Relaxed structures from a DFT study of the reaction Si-CH3 + CH3OH → Si-OCH3 + CH4 of one molecule with one Si-CH3 bond in organosilicate glass (SiCOH) with one methyl group to three Si (modelled as Si30C10O55H30)

They can include metastable forms, forms that only their symmetry keeps from distorting, and reference structures, such as a clean host or a free molecule. Many lattices were held, and may come from another functional. Learned potentials proposed many of the starting structures, and made any amorphous part.

A cell of the film after the reaction, with the volatile product taken out (10 C, 30 H, 56 O and 30 Si atoms), relaxed in r2SCAN+rVV10:
126
Lattice="12.0529 -0.1665 0.149 -0.1665 11.8521 0.194 0.1479 0.1981 12.4905" pbc="T T T"
O 10.44 0.022 0.464
O 3.887 9.065 0.724
C 8.378 9.438 0.731
H 9.456 9.599 0.768
O 4.294 1.095 0.912
Si 2.714 1.478 1.008
H 3.107 3.896 0.975
Si 8.803 5.327 0.976
H 7.9 10.302 1.197
O 5.725 7.265 1.346
H 8.138 8.562 1.338
O 6.714 2.05 1.398
H 1.419 3.53 1.398
H 10.307 7.223 1.394
C 2.46 3.219 1.543
O 9.376 2.079 1.665
Si 10.177 0.699 1.905
Si 5.525 1.099 1.936
O 8.015 4.28 1.947
H 2.824 6.322 1.869
Si 4.472 8.137 1.927
O 1.97 0.444 2.046
C 9.777 6.487 2.005
Si 7.977 2.698 2.186
O 5.938 11.45 2.354
H 2.71 3.335 2.603
H 10.52 5.901 2.555
C 3.186 7.028 2.623
O 11.553 1.011 2.703
H 9.162 7.021 2.737
O 9.089 11.532 2.929
H 2.333 7.607 2.987
O 5.052 9.076 3.127
Si 0.794 0.393 3.159
O 4.98 1.642 3.376
H 11.785 7.661 3.402
H 3.589 6.449 3.461
Si 5.795 10.411 3.601
O 7.829 2.353 3.745
O 0.177 10.722 3.68
O 7.283 10.068 4.154
Si 8.664 10.895 4.348
O 1.287 1.103 4.519
C 11.79 7.84 4.479
H 0.726 7.743 4.718
Si 5.008 0.933 4.843
O 9.818 9.889 4.828
O 4.956 11.175 4.774
H 11.056 7.171 4.938
Si 11.423 9.592 4.874
O 8.625 0.275 5.197
Si 7.84 1.699 5.211
O 3.692 1.336 5.641
H 6.317 7.732 5.646
O 6.305 1.453 5.667
H 1.744 3.866 5.674
Si 2.092 1.442 5.89
H 6.886 6.129 6.145
O 8.59 2.752 6.155
H 5.158 6.511 6.211
C 6.162 6.92 6.364
O 11.897 9.926 6.386
C 1.625 3.119 6.465
H 0.577 3.125 6.784
O 1.76 0.348 7.036
H 2.247 3.417 7.315
H 12.017 6.715 7.31
Si 9.005 3.173 7.646
O 9.804 4.576 7.614
H 0.776 5.411 7.716
Si 11.384 10.055 7.907
C 0.119 6.228 8.025
Si 6.359 7.517 8.087
O 3.244 10.287 8.14
O 10.548 11.42 8.104
O 9.956 2.015 8.28
O 7.828 8.205 8.275
O 10.436 8.801 8.254
O 5.244 8.64 8.429
Si 1.965 11.221 8.447
O 8.165 0.049 8.489
O 7.66 3.296 8.532
Si 9.706 0.483 8.747
O 0.66 10.271 8.695
Si 10.569 5.423 8.796
H 0.637 6.812 8.792
O 6.209 6.268 9.129
Si 9.215 8.152 9.097
Si 4.523 9.917 9.074
O 5.489 11.219 9.073
O 9.602 6.606 9.35
O 2.48 0.239 9.586
H 1.988 4.348 9.639
O 3.863 5.182 9.61
Si 6.8 11.81 9.793
H 3.31 3.215 10.044
O 10.771 4.399 10.035
Si 7.244 2.962 10.065
O 6.701 1.445 10.183
C 2.939 4.238 10.165
Si 5.361 5.394 10.182
O 9.914 0.379 10.352
O 6.065 3.965 10.477
O 9.072 8.979 10.48
O 4.05 9.582 10.579
H 1.387 8.021 10.807
O 0.289 0.273 10.916
O 8.562 3.161 10.992
O 7.229 10.841 11.001
Si 1.882 0.193 11.092
H 2.769 4.431 11.23
Si 10.073 3.676 11.293
Si 10.97 0.8 11.496
H 2.649 6.984 11.498
O 6.713 8.335 11.457
Si 7.897 9.458 11.513
O 11.036 2.412 11.62
O 5.306 6.151 11.626
C 2.045 7.88 11.672
Si 3.108 9.368 11.88
O 2.32 1.469 11.979
O 2.163 10.69 12.034
Si 6.431 7.038 12.38
O 10 4.718 12.52
O 7.825 6.237 12.539
H 1.411 7.713 12.549

A cell of the film after the gas was taken out (10 C, 30 H, 55 O and 30 Si atoms), relaxed in r2SCAN+rVV10:
125
Lattice="12.0529 -0.1665 0.149 -0.1665 11.8521 0.194 0.1479 0.1981 12.4905" pbc="T T T"
O 10.527 0.102 0.264
O 3.936 9.159 0.542
H 3.016 4.005 0.555
C 8.467 9.502 0.558
H 9.544 9.669 0.601
O 4.346 1.214 0.703
Si 2.763 1.587 0.756
Si 8.872 5.414 0.774
H 7.982 10.358 1.03
O 5.803 7.384 1.148
O 6.773 2.147 1.183
C 2.473 3.337 1.234
H 1.408 3.587 1.18
H 10.39 7.298 1.189
H 8.228 8.618 1.154
O 9.431 2.169 1.433
Si 10.235 0.796 1.693
Si 5.574 1.211 1.727
O 8.079 4.373 1.747
H 2.938 6.377 1.69
Si 4.541 8.235 1.738
O 2.006 0.562 1.798
C 9.863 6.561 1.801
Si 8.038 2.789 1.971
O 5.975 11.558 2.152
H 2.825 3.531 2.253
H 10.61 5.967 2.338
C 3.279 7.099 2.438
O 11.598 1.121 2.509
H 9.26 7.092 2.544
O 9.132 11.64 2.717
H 2.41 7.659 2.794
Si 0.853 0.502 2.935
O 5.103 9.183 2.94
O 5.038 1.767 3.165
H 11.862 7.768 3.171
H 3.696 6.54 3.282
Si 5.833 10.528 3.406
O 7.901 2.439 3.531
O 0.235 10.833 3.464
O 7.322 10.194 3.963
Si 8.716 11.002 4.139
C 11.859 7.948 4.248
O 1.375 1.204 4.288
H 0.797 7.862 4.491
Si 5.059 1.061 4.633
Si 11.476 9.695 4.647
O 9.868 9.984 4.595
O 4.981 11.3 4.566
H 11.131 7.27 4.703
O 8.7 0.378 4.997
Si 7.905 1.798 5.002
O 3.756 1.506 5.435
O 6.368 1.553 5.454
H 6.448 7.763 5.474
Si 2.151 1.51 5.683
H 1.813 3.948 5.674
O 8.636 2.858 5.952
H 7.035 6.171 5.985
H 5.3 6.527 6.018
C 6.295 6.951 6.192
O 11.934 10.019 6.165
C 1.583 3.119 6.35
H 0.499 3.098 6.508
O 1.879 0.338 6.765
H 0.041 6.846 6.893
H 2.057 3.317 7.317
O 9.844 4.661 7.424
Si 9.047 3.257 7.451
H 0.869 5.47 7.645
Si 11.448 10.132 7.696
C 0.175 6.295 7.828
Si 6.461 7.556 7.917
O 3.331 10.305 7.949
O 10.624 11.501 7.918
O 9.995 2.087 8.066
O 7.902 8.298 8.102
O 10.505 8.878 8.052
O 5.306 8.646 8.244
Si 2.053 11.252 8.215
O 8.228 0.1 8.307
O 7.705 3.369 8.343
H 3.783 4.642 8.411
O 0.737 10.318 8.465
Si 9.766 0.557 8.551
Si 10.622 5.499 8.604
H 0.632 6.977 8.551
Si 9.294 8.24 8.915
Si 4.596 9.926 8.898
O 5.569 11.222 8.93
O 6.341 6.31 8.963
H 3.233 6.159 9.143
O 9.676 6.693 9.171
O 2.546 0.297 9.339
C 3.728 5.204 9.35
Si 6.871 11.866 9.621
O 10.823 4.467 9.833
Si 7.301 3.027 9.879
O 6.749 1.51 9.976
H 3.103 4.633 10.044
Si 5.423 5.461 10.005
O 9.983 0.47 10.155
O 6.133 4.032 10.318
O 9.164 9.075 10.295
O 4.087 9.561 10.385
O 0.361 0.356 10.693
H 1.422 8.031 10.689
Si 1.957 0.273 10.849
O 8.629 3.209 10.795
O 7.329 10.943 10.855
Si 10.134 3.744 11.095
Si 11.048 0.883 11.293
O 6.797 8.432 11.256
Si 7.99 9.546 11.336
O 11.113 2.494 11.427
O 5.373 6.253 11.436
H 2.631 7.03 11.519
C 2.053 7.958 11.581
O 2.409 1.552 11.718
Si 3.15 9.431 11.702
O 2.233 10.773 11.802
Si 6.503 7.14 12.183
O 10.056 4.796 12.312
O 7.895 6.336 12.347
H 1.39 7.891 12.45

A cell of the film with the gas or its products, at a minimum along the reaction's path (11 C, 34 H, 56 O and 30 Si atoms), relaxed in r2SCAN+rVV10:
131
Lattice="11.9381 -0.1924 -0.2767 -0.1928 12.2302 -0.2485 -0.2786 -0.251 11.684" pbc="T T T"
Si 3.646 7.742 -0.217
C 9.156 9.862 -0.243
O 5.799 3.177 -0.091
O 3.132 9.271 -0.055
O 3.321 4.179 -0.014
O 1.398 11.221 0.042
O 2.478 6.688 0.123
H 0.337 1.65 0.178
Si 7.436 10.318 0.192
Si 4.245 2.876 0.267
O 0.764 4.719 0.251
H 9.787 9.939 0.646
Si 2.258 5.181 0.71
O 10.242 5.183 0.656
O 4.904 7.444 0.739
O 7.64 4.812 0.834
O 7.373 11.757 0.974
C 0.643 1.511 1.218
O 6.827 9.215 1.22
H 1.487 2.179 1.412
H 9.212 2.225 1.416
Si 0.915 12.009 1.366
H 11.756 1.639 1.583
Si 9.047 4.668 1.624
H -0.099 8.052 1.695
O 11.608 10.972 1.724
O 4.167 2.585 1.884
Si 5.836 8.117 1.854
C 9.345 2.958 2.22
H 1.516 8.549 2.224
O 6.466 1.523 2.543
C 2.482 5.172 2.531
O 6.702 6.954 2.533
C 0.475 8.434 2.547
O 2.091 12 2.515
Si 6.846 -0.036 2.594
H 10.359 2.854 2.614
O 5.276 11.363 2.593
H 3.496 5.512 2.776
H 2.362 4.165 2.943
O 8.958 5.677 2.92
H 8.644 2.697 3.018
H 1.758 5.825 3.026
O 4.884 8.788 2.984
Si 5.231 2.418 3.078
Si -0.215 10.019 3.161
H 0.453 7.678 3.342
O 10.213 9.632 3.428
O 5.872 3.836 3.538
H 10.73 5.341 3.569
Si 7.798 6.574 3.635
O 7.63 11.925 3.617
Si 4.867 10.234 3.69
H 0.282 3.454 3.923
O 11.651 5.264 3.861
Si 2.114 11.483 4.057
O 8.443 7.887 4.283
O 3.406 10.53 4.279
O 0.752 10.656 4.335
O 4.54 1.766 4.389
C -0.054 4.164 4.694
Si 9.459 9.056 4.722
O 7.078 5.756 4.829
H 10.99 3.562 4.902
O 5.991 10.277 4.87
Si 6.251 4.39 5.011
Si 7.345 11.173 5.023
O 2.434 0.512 5.329
H 0.736 4.261 5.44
O 8.604 10.25 5.395
H 9.777 5.411 5.55
Si 3.731 1.383 5.739
O 7.217 3.292 5.766
O 4.868 4.667 5.819
O 10.533 8.502 5.772
O 7.309 0.01 6.46
O 3.274 2.712 6.546
O 0.668 7.135 6.512
C 9.938 5.789 6.56
O 4.689 0.483 6.684
Si 11.045 7.249 6.654
Si 3.727 4.226 6.895
O 2.408 5.163 6.89
H 8.965 6.049 6.99
H 10.35 4.969 7.16
H 7.487 9.078 7.239
Si 7.438 3.162 7.378
Si 1.866 6.594 7.449
O 3.147 7.599 7.447
Si 6.111 0.475 7.454
O 6.448 1.989 7.923
O 7.002 4.612 7.936
O 8.921 2.871 7.965
O 5.591 6.755 8.195
O 11.05 7.741 8.216
H 8.547 10.106 8.212
C 7.685 9.435 8.253
O 4.409 4.369 8.369
H 2.189 9.737 8.367
Si 4.364 7.777 8.503
O 4.88 9.292 8.467
O 5.866 11.714 8.471
Si 5.747 5.235 8.726
H 7.967 8.559 8.847
H 1.241 11.135 8.867
O 1.245 6.514 8.961
Si 6.157 10.18 8.954
C 2.074 10.483 9.157
H 2.98 11.092 9.177
H 10.435 0.558 9.393
H 8.689 0.305 9.574
Si 9.195 2.677 9.587
Si 0.033 7.352 9.694
C 9.54 0.904 9.92
H 3.643 1.415 9.888
O 3.832 7.308 9.942
O 10.42 3.632 10.063
O 6.078 5.14 10.3
O 11.11 6.165 10.345
O 7.843 3.13 10.375
O 0.516 8.604 10.585
O 6.184 10.181 10.578
H 9.312 10.262 10.677
Si 1.648 9.763 10.796
C 3.458 1.185 10.944
H 9.669 0.711 10.99
H 2.405 0.921 11.051
Si 10.988 4.744 11.103
H 8.929 8.579 11.076
H 4.063 0.308 11.204
Si 6.7 3.933 11.194

A cell of the film with the gas or its products, at a minimum along the reaction's path (11 C, 34 H, 56 O and 30 Si atoms), relaxed in r2SCAN+rVV10:
131
Lattice="11.9381 -0.1924 -0.2767 -0.1928 12.2302 -0.2485 -0.2786 -0.251 11.684" pbc="T T T"
C 9.199 9.971 -0.29
Si 3.628 7.895 -0.248
O 3.074 9.415 -0.134
O 1.363 11.376 -0.073
O 5.871 3.313 -0.049
O 3.427 4.371 0.015
O 0.839 4.795 0.052
O 2.475 6.837 0.14
Si 7.496 10.461 0.174
H 0.117 1.788 0.291
Si 4.309 3.034 0.274
O 10.386 5.303 0.638
H 9.84 10.002 0.594
Si 2.262 5.304 0.656
O 4.895 7.65 0.706
O 7.796 4.901 0.788
O 7.476 11.895 0.967
C 0.662 1.645 1.228
H 1.553 2.275 1.195
O 6.878 9.352 1.19
Si 0.941 12.131 1.293
H 9.535 2.417 1.645
Si 9.182 4.857 1.639
O 11.652 11.08 1.664
H -0.149 8.095 1.804
Si 5.857 8.279 1.82
O 4.205 2.709 1.882
H 0.036 2.009 2.048
H 1.498 8.637 2.181
C 9.532 3.219 2.392
O 2.146 12.097 2.413
O 6.551 1.691 2.488
C 2.256 5.225 2.495
O 6.687 7.08 2.481
Si 6.931 0.131 2.569
C 0.481 8.546 2.579
O 5.354 11.533 2.552
H 2.12 4.195 2.841
O 9.038 5.972 2.825
H 10.514 3.237 2.877
H 3.203 5.595 2.907
H 1.447 5.835 2.906
Si 5.31 2.563 3.045
O 4.934 8.964 2.963
Si -0.179 10.167 3.135
H 8.8 2.955 3.161
H 0.522 7.864 3.436
O 10.245 9.825 3.402
O 5.911 4.002 3.487
Si 7.834 6.767 3.561
Si 4.944 10.415 3.661
O 7.886 -0.126 3.853
H 10.827 0.576 4.026
Si 2.177 11.642 3.977
O 8.393 8.127 4.207
O 3.477 10.717 4.241
O 0.818 10.814 4.278
O 4.66 1.892 4.368
Si 9.464 9.233 4.675
O 7.168 5.906 4.762
O 6.063 10.457 4.84
C 11.029 1.016 5.007
Si 6.301 4.566 4.953
Si 7.412 11.371 5.019
H 10.251 5.468 5.128
O 2.48 0.702 5.215
H -0.144 1.991 5.174
O 8.671 10.441 5.394
O 9.79 1.537 5.477
H 11.425 0.23 5.663
Si 3.786 1.538 5.683
O 7.222 3.451 5.73
O 10.54 8.597 5.68
O 4.92 4.873 5.76
C 10.193 5.774 6.178
H 9.914 1.939 6.349
H 9.137 5.879 6.447
O 0.763 7.336 6.408
O 7.313 0.16 6.479
O 3.344 2.883 6.469
Si 11.105 7.332 6.506
O 4.68 0.619 6.671
Si 3.784 4.399 6.827
H 10.61 4.963 6.787
O 2.448 5.315 6.806
H 7.473 9.284 7.198
Si 7.441 3.302 7.333
Si 6.101 0.624 7.444
Si 1.929 6.75 7.368
O 3.225 7.732 7.407
O 6.432 2.151 7.888
O 8.934 2.97 7.899
O 7.059 4.758 7.917
O 11.001 7.741 8.085
O 5.657 6.912 8.234
C 7.686 9.618 8.217
H 8.549 10.287 8.178
O 4.454 4.54 8.309
H 2.253 9.911 8.275
Si 4.404 7.911 8.507
O 4.895 9.434 8.504
O 5.845 11.876 8.473
Si 5.803 5.373 8.717
H 1.256 11.286 8.749
H 7.973 8.727 8.785
O 1.268 6.656 8.863
Si 6.169 10.348 8.954
C 2.092 10.649 9.065
H 2.984 11.277 9.121
H 8.803 0.395 9.407
H 10.548 0.709 9.399
Si 9.211 2.782 9.527
Si 0.027 7.464 9.579
C 9.594 1.014 9.844
H 3.717 1.617 9.864
O 3.814 7.418 9.917
O 10.411 3.768 9.992
O 7.853 3.202 10.311
O 6.13 5.239 10.291
O 11.148 6.289 10.277
O 0.484 8.766 10.415
O 6.23 10.358 10.575
H 9.366 10.381 10.645
Si 1.621 9.914 10.683
H 9.627 0.8 10.918
C 3.494 1.378 10.911
H 2.429 1.152 10.984
Si 11.037 4.86 11.017
H 8.937 8.699 10.997
H 4.06 0.477 11.174
Si 6.778 4.04 11.185

A cell of the film with the gas or its products, at a minimum along the reaction's path (11 C, 34 H, 56 O and 30 Si atoms), relaxed in r2SCAN+rVV10:
131
Lattice="11.9381 -0.1924 -0.2767 -0.1928 12.2302 -0.2485 -0.2786 -0.251 11.684" pbc="T T T"
C 9.084 9.795 -0.374
O 2.916 9.29 -0.26
H 11.853 1.461 -0.226
O 1.202 11.242 -0.229
O 5.753 3.305 -0.123
O 3.245 4.189 -0.123
O 2.381 6.696 -0.066
O 0.693 4.706 0.004
Si 7.401 10.363 0.074
Si 4.215 2.933 0.208
Si 2.15 5.196 0.53
O 10.247 5.335 0.47
H 9.686 9.722 0.534
O 4.751 7.542 0.63
O 7.66 4.935 0.662
H 1.405 2.198 0.817
O 7.436 11.785 0.887
C 0.523 1.57 0.955
O 6.723 9.264 1.061
Si 0.796 12.072 1.098
H 11.667 7.913 1.425
H 9.421 2.451 1.46
Si 9.061 4.892 1.487
O 11.497 11.07 1.507
Si 5.716 8.202 1.73
H -0.049 1.991 1.788
O 4.127 2.693 1.831
H 1.365 8.648 2.127
C 9.412 3.242 2.219
O 2.006 12.078 2.217
O 6.48 1.629 2.306
Si 6.846 0.069 2.442
C 2.214 5.204 2.369
O 5.26 11.482 2.405
O 6.558 7.052 2.458
C 0.335 8.56 2.493
H 10.39 3.252 2.713
H 3.183 5.569 2.729
O 8.955 6.009 2.666
Si 11.609 10.004 2.733
H 2.066 4.195 2.77
H 1.434 5.855 2.777
O 4.775 8.926 2.836
Si 5.282 2.515 2.937
H 8.659 2.968 2.964
O 10.097 9.874 3.287
O 5.928 3.933 3.375
H 0.349 7.88 3.353
Si 7.773 6.752 3.478
Si 4.799 10.384 3.514
O 7.754 -0.135 3.772
Si 2.046 11.665 3.793
O 8.309 8.125 4.114
O 3.33 10.719 4.065
O 0.672 10.874 4.13
O 4.684 1.817 4.273
Si 9.353 9.257 4.57
O 7.183 5.835 4.673
O 5.9 10.423 4.715
Si 6.298 4.51 4.843
Si 7.243 11.328 4.912
O 2.397 0.737 5.006
H 9.854 4.15 5.299
H 11.588 4.583 5.295
O 8.516 10.428 5.301
Si 3.713 1.513 5.534
O 7.192 3.379 5.633
O 4.904 4.841 5.611
O 10.232 6.132 5.635
O 10.479 8.7 5.576
C 10.62 4.763 5.779
O 0.723 7.367 6.225
O 3.281 2.884 6.275
Si 11.061 7.371 6.259
O 7.167 0.144 6.355
O 4.527 0.577 6.58
Si 3.726 4.393 6.64
O 2.404 5.328 6.554
H 10.681 4.479 6.836
H 7.413 9.274 7.101
Si 7.347 3.242 7.248
Si 1.88 6.736 7.174
Si 5.959 0.596 7.339
O 3.167 7.719 7.278
O 6.282 2.124 7.774
O 8.809 2.872 7.839
O 6.963 4.707 7.803
H 0.2 2.604 7.939
O 10.882 7.534 7.864
O 4.341 4.543 8.143
O 5.592 6.885 8.097
C 7.612 9.611 8.12
H 2.205 9.87 8.133
H 8.471 10.286 8.09
H 1.779 1.891 8.352
Si 4.34 7.878 8.387
O 4.823 9.401 8.401
O 5.735 11.846 8.366
Si 5.704 5.342 8.578
H 1.191 11.227 8.624
C 0.974 2.535 8.707
O 1.207 6.568 8.654
H 7.9 8.72 8.688
H 1.367 3.53 8.922
Si 6.087 10.325 8.851
C 2.018 10.579 8.943
H 2.905 11.206 9.051
H 10.279 0.537 9.341
H 8.52 0.332 9.417
Si -0.061 7.332 9.364
Si 9.066 2.685 9.462
H 0.547 2.126 9.624
C 9.364 0.907 9.814
O 3.761 7.367 9.796
H 3.807 1.348 9.883
O 10.29 3.636 9.931
O 11.088 6.15 10.068
O 7.718 3.168 10.23
O 5.988 5.2 10.159
O 0.364 8.66 10.177
Si 1.493 9.799 10.523
O 6.153 10.337 10.471
H 9.326 10.221 10.626
H 8.77 8.551 10.849
H 9.415 0.71 10.89
H 2.458 0.924 10.938
C 3.517 1.183 10.927
Si 10.922 4.776 10.892
Si 6.645 4.029 11.078
H 4.09 0.323 11.296
Si 3.243 7.539 11.306

A cell of the film after the reaction, with the volatile product taken out (10 C, 30 H, 56 O and 30 Si atoms), relaxed in r2SCAN+rVV10:
126
Lattice="11.9381 -0.1924 -0.2767 -0.1928 12.2302 -0.2485 -0.2786 -0.251 11.684" pbc="T T T"
C 9.104 9.866 -0.406
O 1.212 11.254 -0.216
O 5.787 3.279 -0.135
O 3.331 4.304 -0.086
O 0.748 4.72 -0.055
H 0.111 1.716 -0.005
O 2.379 6.767 0.032
Si 7.418 10.389 0.082
Si 4.228 2.981 0.183
O 10.296 5.258 0.498
H 9.749 9.857 0.475
Si 2.165 5.237 0.553
O 4.797 7.59 0.607
O 7.695 4.91 0.661
O 7.437 11.808 0.901
C 0.562 1.586 0.982
H 1.452 2.218 1.027
O 6.783 9.277 1.085
Si 0.81 12.076 1.117
H 11.594 7.896 1.437
H 11.798 1.771 1.454
H 9.385 2.396 1.482
Si 9.086 4.844 1.501
O 11.503 11.079 1.521
Si 5.762 8.21 1.727
O 4.125 2.672 1.794
H 1.314 8.624 2.05
C 9.401 3.189 2.239
O 2.015 12.064 2.239
O 6.472 1.628 2.341
C 2.149 5.174 2.393
O 6.595 7.034 2.426
O 5.266 11.474 2.426
Si 6.847 0.07 2.465
C 0.303 8.548 2.47
H 10.381 3.176 2.729
O 8.974 5.959 2.683
Si 11.605 9.994 2.732
H 1.981 4.154 2.753
H 3.103 5.524 2.805
H 1.355 5.815 2.788
O 4.824 8.912 2.85
Si 5.253 2.511 2.932
H 8.644 2.938 2.988
H 0.355 7.876 3.335
O 10.096 9.868 3.296
O 5.885 3.936 3.373
Si 7.785 6.723 3.472
Si 4.813 10.368 3.53
O 7.758 -0.144 3.793
Si 2.052 11.633 3.81
O 8.326 8.094 4.108
O 3.336 10.682 4.071
O 0.68 10.836 4.135
O 4.628 1.829 4.261
Si 9.357 9.233 4.573
O 7.159 5.824 4.663
O 5.902 10.42 4.741
Si 6.27 4.501 4.842
Si 7.253 11.313 4.932
O 2.393 0.695 5.038
H 11.569 4.623 5.175
H 9.848 4.147 5.255
O 8.516 10.397 5.311
Si 3.702 1.497 5.547
O 7.168 3.366 5.626
O 4.88 4.821 5.626
O 10.482 8.677 5.58
C 10.629 4.747 5.727
O 10.204 6.112 5.693
O 0.707 7.329 6.248
O 3.266 2.854 6.316
Si 11.049 7.354 6.287
O 7.193 0.124 6.384
O 4.556 0.567 6.564
O 2.39 5.299 6.597
Si 3.715 4.367 6.669
H 10.76 4.399 6.758
H 7.361 9.244 7.111
Si 7.346 3.237 7.241
Si 1.864 6.71 7.206
Si 5.972 0.583 7.35
O 3.147 7.7 7.297
O 6.299 2.11 7.786
O 8.819 2.886 7.817
O 6.957 4.702 7.795
O 10.88 7.556 7.89
O 5.576 6.873 8.115
C 7.575 9.584 8.127
H 2.193 9.89 8.129
H 8.435 10.257 8.084
O 4.346 4.519 8.166
Si 4.317 7.856 8.412
O 5.717 11.83 8.374
O 4.79 9.383 8.453
Si 5.706 5.329 8.588
H 1.153 11.23 8.611
O 1.185 6.555 8.685
H 7.867 8.695 8.696
Si 6.062 10.312 8.874
C 1.995 10.604 8.932
H 2.871 11.249 9.028
H 10.356 0.578 9.29
H 8.605 0.328 9.385
Si 9.103 2.697 9.434
Si -0.069 7.345 9.393
C 9.438 0.924 9.775
H 3.647 1.554 9.779
O 3.727 7.321 9.807
O 10.332 3.654 9.891
O 11.069 6.183 10.112
O 7.761 3.162 10.223
O 6.016 5.186 10.164
O 0.383 8.671 10.196
Si 1.504 9.822 10.523
O 6.146 10.343 10.494
H 9.286 10.285 10.546
H 9.511 0.726 10.85
C 3.437 1.311 10.828
H 2.377 1.062 10.907
Si 10.951 4.773 10.887
H 8.813 8.605 10.854
H 4.025 0.423 11.087
Si 6.679 4.011 11.074
Si 3.256 7.568 11.323
O 2.678 9.082 11.399

A cell of the film after the reaction, with the volatile product taken out (10 C, 30 H, 56 O and 30 Si atoms), relaxed in r2SCAN+rVV10:
126
Lattice="11.9381 -0.1924 -0.2767 -0.1928 12.2302 -0.2485 -0.2786 -0.251 11.684" pbc="T T T"
O 1.379 11.076 -0.26
O 5.947 3.09 -0.2
O 3.484 4.101 -0.135
O 0.905 4.551 -0.071
O 2.558 6.576 -0.027
Si 7.593 10.212 0.035
Si 4.394 2.788 0.141
O 10.434 5.096 0.427
H 9.915 9.664 0.444
Si 2.337 5.053 0.511
O 7.842 4.713 0.637
O 4.967 7.409 0.566
C 0.738 1.42 0.916
O 7.616 11.632 0.852
H 1.611 2.063 1.048
O 6.951 9.104 1.037
Si 0.981 11.912 1.065
H 9.559 2.226 1.456
Si 9.248 4.673 1.454
O 11.673 10.924 1.477
H -0.031 1.775 1.608
H -0.154 7.947 1.642
Si 5.93 8.04 1.683
O 4.308 2.499 1.758
H 1.5 8.466 2.022
C 9.589 3.028 2.202
O 2.187 11.904 2.188
O 6.659 1.46 2.292
Si 7.028 -0.1 2.415
C 2.35 5.001 2.351
O 6.762 6.869 2.393
C 0.48 8.391 2.417
O 5.444 11.31 2.375
O 9.144 5.797 2.628
H 10.578 3.024 2.673
H 2.17 3.985 2.718
H 3.317 5.333 2.746
H 1.575 5.658 2.76
O 4.989 8.749 2.798
Si 5.441 2.34 2.89
H 8.848 2.782 2.969
Si -0.159 10.028 2.962
O 10.271 9.709 3.249
O 6.071 3.765 3.331
H 0.507 7.707 3.273
Si 7.961 6.558 3.428
Si 4.986 10.205 3.478
O 7.745 11.913 3.493
Si 2.227 11.474 3.759
O 3.511 10.524 4.021
O 8.506 7.929 4.061
O 0.855 10.678 4.088
O 4.824 1.654 4.223
Si 9.535 9.07 4.526
O 7.344 5.656 4.621
O 6.077 10.251 4.688
Si 6.456 4.332 4.799
Si 7.427 11.145 4.882
O 2.573 0.537 4.985
H 10.018 3.993 5.198
O 8.69 10.229 5.267
H -0.197 4.65 5.392
Si 3.885 1.329 5.502
O 10.665 8.518 5.529
O 7.353 3.2 5.585
O 5.065 4.655 5.581
O 10.388 5.953 5.639
C 10.804 4.586 5.669
O 0.892 7.166 6.196
Si 11.234 7.193 6.234
O 7.363 -0.04 6.33
O 3.45 2.689 6.266
O 4.724 0.396 6.528
O 2.571 5.131 6.546
Si 3.898 4.202 6.622
H 10.936 4.236 6.699
H 7.535 9.062 7.066
Si 7.525 3.066 7.2
Si 2.047 6.544 7.154
O 3.336 7.528 7.247
Si 6.146 0.414 7.303
O 6.471 1.942 7.739
O 8.993 2.705 7.78
O 7.139 4.53 7.757
O 11.064 7.391 7.838
H 8.618 10.079 8.025
O 4.526 4.354 8.12
O 5.76 6.704 8.081
C 7.757 9.409 8.078
H 2.367 9.697 8.094
O 5.904 11.661 8.328
Si 4.501 7.689 8.365
O 4.973 9.217 8.397
Si 5.887 5.158 8.549
O 1.368 6.388 8.632
H 1.336 11.045 8.573
H 8.05 8.523 8.651
Si 6.246 10.141 8.824
C 2.174 10.414 8.895
H 3.054 11.054 8.987
H 10.517 0.388 9.247
Si 0.109 7.169 9.341
H 8.766 0.147 9.367
Si 9.277 2.514 9.397
C 9.607 0.74 9.742
H 3.826 1.329 9.755
O 10.512 3.464 9.849
O 3.903 7.166 9.762
O 11.245 5.995 10.046
O 6.191 5.008 10.125
O 7.939 2.987 10.189
O 0.552 8.489 10.159
O 6.325 10.167 10.444
Si 1.674 9.639 10.486
H 9.473 10.101 10.516
H 9.695 0.548 10.816
C 3.605 1.103 10.805
Si 11.115 4.597 10.839
H 8.987 8.422 10.813
H 2.543 0.86 10.877
Si 6.845 3.826 11.034
H 4.185 0.215 11.083
C 9.001 9.431 11.24
Si 3.428 7.39 11.28
O 2.841 8.899 11.373
H 0.093 1.31 11.581
